Calculated properties

We ran r²SCAN ΔSCF on a Zn atom (neighbours O at 1.88, 1.96, 1.99 and 2.03 Å; nearest metal Zn at 2.73 Å) in underdense amorphous InGaZnO4 of density 4.75 g/cm³ (defect-free, quenched sample 6) (remark: not checked against measurements; a learned potential made the glass) and found that its Zn 2p XPS binding energy shift vs. the mean over Zn atoms in the defect-free film is -0.28 eV.